First-principles data

We ran DFT-HSE06 on InZnAgF6 (P-31c) and found that its high-frequency dielectric constant is 2.28, its refractive index (RI) is 1.51, its n_max − n_min is 0.041, its below-bandgap Fresnel reflectance is 0.041 and its high-frequency polarizability α∞ is 9.35 Å³ per formula unit.

We ran DFT-r2SCAN on Ta2O5 (Pmma) and found that its ΔHf is -3.05 eV atom⁻¹. In experiments on Ta2O5 (β, orthorhombic), the formation enthalpy is -2047.3 kJ/mol.

We ran r²SCAN+rVV10 on ordered Mg0.5Zn0.5Se (P-4m2) (evaluated at temperature T = 300 K) and found that its κph is 15 W/(m K), its monoisotopic lattice thermal conductivity is 16 W/(m K), its lattice thermal conductivity including grain-boundary scattering (100 nm grains) is 7.6 W/(m K), its lattice component of thermal diffusivity is 9.6 mm²/s, its isochoric heat capacity per unit volume is 1.59 MJ/(m³ K) and its heat-capacity-weighted anharmonic phonon linewidth as a percentage of frequency is 0.74.

When Sr2BN2F (Pnma) (evaluated at temperature T = 600 K) is calculated with DFT-r2SCAN, the κph is 1.5 W/(m K), the monoisotopic lattice thermal conductivity is 1.5 W/(m K), the lattice thermal conductivity including grain-boundary scattering (100 nm grains) is 1.4 W/(m K), the lattice component of thermal diffusivity is 0.67 mm²/s, the isochoric heat capacity per unit volume is 2.28 MJ/(m³ K) and the heat-capacity-weighted anharmonic phonon linewidth as a percentage of frequency is 6.6.